Computed values

PET-OMat-S (machine-learned potential) gives Li substituting for Au in In2Au2Sn (space group P-3m1) (1 in 12) (remark: doubtful: it relaxed to a cell whose proportions differ from the given one's by over 8%) a ΔE_sub of -0.13 eV.
optB88-vdW predicts that Sb_Se (2-fold site) in PtTeSe4 (space group C2/m) (site fraction 1/24) (remark: doubtful: it includes the strain energy of another functional's geometry) has a ΔE_sub of -0.06 eV.
DFT (PBEsol) predicts that S_P (7-fold site) in sodium tungsten phosphide (Na6WP4) (space group P6_3mc) (site fraction 1/16) has a ΔE_sub of -0.81 eV.
DFT (PBEsol) predicts that V substituting for Ta in Ta3Sn (space group Pm-3n) (1 in 24) has a ΔE_sub of 0.12 eV.
r2SCAN+rVV10 predicts that N substituting for O in LaCr4Cu3O12 (space group Im-3) (1 in 24) (remark: doubtful: it includes the strain energy of another functional's geometry) has a ΔE_sub of 3.52 eV.
r2SCAN meta-GGA predicts that Ti_Sr in rocksalt SrO (site fraction 1/16) has a ΔE_sub of 2.61 eV.
rev-vdW-DF2 predicts that Br substituting for S (site 2 of 3) in Zr2S3Te (space group C2/m) (1 in 18) (remark: doubtful: it includes the strain energy of another functional's geometry) has a ΔE_sub of 0.07 eV.
HSE06 hybrid DFT predicts that Ge substituting for Se in chalcopyrite AgAlSe2 (space group I-42d) (1 in 16) has a ΔE_sub of 3.26 eV.